According to PBEsol, Mn/Pd(111) (single adatom, B step, triangular microfacet) has a distance to the nearest Pd atom (at the step's foot) of 2.47 Å, a Bader charge (at the step's foot) of 0.75 e and a magnitude of its Hirshfeld spin moment (at the step's foot) of 4.29 μB.